crystal; symmetry; case; theory; remark; result
rutile molybdenum dioxide; -; +1.5% equibiaxial strain in (110); PBEsol; -; "D(E) averaged from about 0.2 eV below to about 0.2 eV above EF 0.413 states/eV per atom; DOS spin polarization near EF 39.83 %; maximum local spin moment 1.309 μ_B; energy relative to the unstrained structure 8.319 meV/atom; avg. in-plane stress (+ = tension) 8.135 GPa"
Ti2MoIr2CoAl2; P-4m2; -; PBEsol+DMFT; -; "largest paramagnetic-state d-shell local moment at long times 0.423 μ_B; max. instantaneous d moment 1.758 μ_B; quasiparticle mass enhancement factor m*/mb 1.365"
ordered Ge1.5Si1.5C; Pmm2; -; r2SCAN; -; "a-axis lattice constant 3.522 angstrom; cell length b 3.562 angstrom; c-axis lattice parameter 10.10 angstrom; ρ 4.273 g cm⁻³; average nearest-neighbour interatomic distance 2.136 angstrom; d_min(Si–first shell) 2.021 angstrom"
InCo4U; F-43m; -; optB86b-vdW+SOC; -; total magnetic moment per atom 0.06 μB/atom
SrNiSn2Ge; I4mm; -; HSE06; -; ΔEf -0.45 eV atom⁻¹
SnHfSSe3; Cm; -; r2SCAN+rVV10; -; volume per atom 25.3 Å³/atom
COSe; R3m; external pressure of 2 GPa; HSE06+D3; doubtful; effective mass of electrons 1.18 m0
CuAu2Sb; P4/mmm; -; PET-MAD-S 1.6 (machine-learned potential); -; "elastic stiffness coefficient c44 13.66 GPa; νH 0.449; polycrystalline longitudinal elastic wave velocity vl 3.063 km/s; speed of sound (shear waves, polycrystal) 0.929 km/s; Debye temperature from elastic wave velocities 119.6 K"